Calculated properties

When the Si-for-C substitution in the near-interface region of SiO₂ on polar-oriented 4H-SiC (SiO₂/4H-SiC(0001̄) (C face) interface 2, site in the 4H-SiC 5.8 Å from the interface, 4 Si neighbours) is calculated with HISS (remark: one site in one model; the same calculation in HSE06 missed its lab check), the thermodynamic charge-state transition energy (+1/0) measured from the valence band top of 4H-SiC is 0.46 eV.